Calculated properties

LaScGe<sub>2</sub>O<sub>7</sub> (space group C2); r2SCAN; elastic stiffness constant C<sub>46</sub> 21.4 GPa
SrLa<sub>2</sub>Te<sub>4</sub> (space group Cmcm); HSE06; ε<sub>∞</sub> 6.98; optical index n 2.64; birefringence Δn 0.053; reflectivity below the band gap 0.203; electronic polarizability 42.4 Å³ per formula unit
MgHfWO<sub>6</sub> (space group P4<sub>2</sub>nm); r2SCAN; average on-site force constant of Mg 146 N/m; average on-site force constant of Hf 346 N/m; average on-site force constant of W 603 N/m; average on-site force constant of O 236 N/m
Sr3Ga4O9 (space group P-1), at 600 K; r2SCAN; lattice thermal conductivity along the a axis within a single 100 nm grain 1.1 W m⁻¹ K⁻¹; κ<sub>L</sub> along b in a single 100 nm grain 1.3 W m⁻¹ K⁻¹; lattice contribution to the thermal conductivity along c within one grain of size 100 nm 1.3 W m⁻¹ K⁻¹